Within OFR2, Al2Zr2TeSe (P4mm) is found to have a reflectance at 589 nm of 58.59 %, a refractive index at 589 nm of 2.734, an extinction coefficient at 589 nm of 3.531, a refractive index at 193 nm of 1.352 and an extinction coefficient at 193 nm of 2.507.